Calculated properties

V4Cs2O9 in I-42d, #122
functional: HSE06 hybrid DFT
theoretical least direct gap: 3.79 eV

SrBiFeO4 in P21/m
functional: HSE06 hybrid DFT
theoretical least direct gap: 3.82 eV
theoretical band gap with spin-orbit coupling: 3.59 eV

TaCoKS3 in P21/m, #11
functional: HSE06 hybrid DFT
theoretical least direct gap: 0.91 eV

Na4BrO12Cl3 in R3, #146
functional: HSE06 hybrid DFT
theoretical least direct gap: 6.80 eV
theoretical band gap with spin-orbit coupling: 6.71 eV

C15H14CoN2O4 in P-1
functional: r2SCAN+rVV10
theoretical least direct gap: 1.40 eV

PdYCeSe3 in Cmcm, #63
functional: r2SCAN meta-GGA
theoretical least direct gap: 0.52 eV

Lu2(CN2)3 in R32
functional: r2SCAN meta-GGA
theoretical least direct gap: 4.11 eV

copper selenite (CuSeO3) in P21/c, #14
functional: HSE06 hybrid DFT
theoretical least direct gap: 3.64 eV

C13H12ClNO in P21, #4
functional: HSE06 hybrid DFT
theoretical least direct gap: 2.86 eV
theoretical band gap with spin-orbit coupling: 2.77 eV

LiLa2SbO6 in P21/c
functional: HSE06 hybrid DFT
theoretical least direct gap: 6.30 eV
theoretical band gap with spin-orbit coupling: 6.00 eV
theoretical least direct gap with spin-orbit coupling: 6.26 eV

PtCs2Br4 in P4/mmm, #123
functional: HSE06 hybrid DFT
theoretical least direct gap: 3.06 eV
theoretical band gap with spin-orbit coupling: 2.74 eV
theoretical least direct gap with spin-orbit coupling: 2.74 eV

TaPaTl2O6 in Fm-3m, #225
functional: HSE06 hybrid DFT
theoretical least direct gap: 3.25 eV
theoretical band gap with spin-orbit coupling: 3.01 eV
theoretical least direct gap with spin-orbit coupling: 3.17 eV

ZrDy3Rb3S8 in R-3m, #166
functional: r2SCAN+rVV10
remark: 4f levels left out
theoretical least direct gap: 2.14 eV

C5H4BaN2O5 in P-1, #2
functional: HSE06 hybrid DFT
theoretical least direct gap: 4.88 eV
theoretical band gap with spin-orbit coupling: 4.88 eV

C5H6N2NiO6 in P-1, #2
functional: r2SCAN+U+rVV10
theoretical least direct gap: 3.39 eV

Ti2MnBa3O9 in P-3m1, #164
functional: r2SCAN+U
theoretical least direct gap: 1.94 eV